DFT results

## MAX-phase V$_2$GeC(0001), top layer V, then C
DFT-r2SCAN results
vacuum work function: 4.65 eV

## BiSnPd$_2$Ba(0 1 0) (P2$_1$/m), top layer BiSnPd2Ba, then BiSnPd2Ba
r²SCAN+rVV10 results
vacuum work function: 3.76 eV

## Sc3AgN (I4/mcm), (110) surface, ending in Sc over Sc2N2
DFT-r2SCAN results
vacuum work function: 3.08 eV

## L12 Ru$_3$Nb(1 0 0), top layer NbRu, then 2 Ru
DFT-r2SCAN results
vacuum work function: 4.76 eV

## NiAs-type nickel monotelluride(10$\bar{1}$1), top layer a half layer of Ni, then Te
DFT-r2SCAN results
vacuum work function: 4.71 eV

## InMgLa$_{14}$(1 0 0) (P4/mmm), top layer La$_{0.5}$Mg$_{0.5}$ (out of La$_3$Mg), then 4 La
DFT-r2SCAN results
vacuum work function: 2.93 eV

## Sn$_3$Gd$_8$O$_8$(1 0 0) (C2/m), top layer O, then Gd
DFT-r2SCAN results
vacuum work function: 3.24 eV

## YScAg2Sn2 (P3m1), (10-10) surface, ending in Sc (out of YSc) over AgSn
DFT-r2SCAN results
vacuum work function: 3.05 eV

## Heusler Ni2TiGa (Fm-3m), (111) surface, ending in Ti over Ni
DFT-r2SCAN results
vacuum work function: 2.95 eV

## Hg$_2$Mg(0 0 1) (I4/mmm), top layer Hg, then Mg
DFT-r2SCAN results
vacuum work function: 4.35 eV

## GaBaN(0 0 1) (C2/m), top layer Ba, then 2 Ga
DFT-r2SCAN results
vacuum work function: 3.04 eV

## MgLa$_3$O(1 1 1) (Pm$\bar{3}$m), top layer a half layer of O, then La$_3$Mg
r²SCAN+rVV10 results
vacuum work function: 3.27 eV

## FePt2 (Cmcm), (001) surface, ending in FePt2 over FePt2
DFT-r2SCAN results
vacuum work function: 5.06 eV

## NiTi$_4$C$_2$(0 0 1) (Cmcm), top layer Ti, then C
DFT-r2SCAN results
vacuum work function: 3.19 eV

## GaZrPd$_2$(1 1 1) (Fm$\bar{3}$m), top layer a half layer of Ga, then Pd
DFT-r2SCAN results
vacuum work function: 4.74 eV

## Zn$_5$Sr(1 0 0) (Pnma), top layer a half layer of Zn, then Zn
DFT-r2SCAN results
vacuum work function: 3.56 eV

## RuMnSrAs$_2$(1 0 1) (I$\bar{4}$m2), top layer Mn, then As
DFT-r2SCAN results
vacuum work function: 4.09 eV

## AuCu$_4$Tb(1 0 0) (F$\bar{4}$3m), top layer a half layer of Cu, then Au
DFT-r2SCAN results
vacuum work function: 4.30 eV

## Ba5Al5Si (P-6m2), (10-10) surface, ending in 2 Ba over 2 Al
DFT-r2SCAN results
vacuum work function: 2.44 eV

## Pd$_2$LaSbP(0 0 1) (P4/nmm), top layer a half layer of Pd, then Sb
DFT-r2SCAN results
vacuum work function: 4.59 eV

## IrSrTeO$_6$(10$\bar{1}$1) (P312), top layer 2 O, then Ir
DFT-r2SCAN results
vacuum work function: 4.76 eV

## Mg(NO3)3 (Cc), (100) surface, ending in O over N
DFT-r2SCAN results
vacuum work function: 8.25 eV

## Sc3CuO (Cmcm), (010) surface, ending in 2 Sc over 2 Cu
DFT-r2SCAN results
vacuum work function: 2.83 eV

## RhSc$_3$C$_4$(0 0 1) (C2/m), top layer Sc, then Rh
DFT-r2SCAN results
vacuum work function: 3.41 eV

## Ge2TeSe (Pm), (100) surface, ending in half a plane of Ge over Se
r²SCAN+rVV10 results
vacuum work function: 5.17 eV

## Ga$_6$Fe$_6$Y(1 0 1) (Immm), top layer YFe$_2$Ga$_2$, then Ga
DFT-r2SCAN results
vacuum work function: 3.84 eV

## Mn$_2$U(1 1 0) (Fd$\bar{3}$m), top layer UMn, then Mn
DFT-r2SCAN results
vacuum work function: 3.23 eV

## InPtTb(11$\bar{2}$1) (P$\bar{6}$2m), top layer PtIn, then Tb
DFT-r2SCAN results
vacuum work function: 4.07 eV

## IrMnZr(0 1 1) (Imma), top layer 0.75 Zr (out of Zr), then Ir
DFT-r2SCAN results
vacuum work function: 4.06 eV

## CoNi7 (P-6m2), (10-11) surface, ending in 2 Ni over 2 Ni and 2 Ni
DFT-r2SCAN results
vacuum work function: 4.54 eV

## AlAgZr(10$\bar{1}$0) (P$\bar{6}$m2), top layer Ag, then Al
DFT-r2SCAN results
vacuum work function: 3.36 eV

## Mn$_5$Cr$_3$Ti$_4$(1 0 0) (Amm2), top layer Ti, then Cr, Ti and CrMn$_2$
DFT-r2SCAN results
vacuum work function: 4.01 eV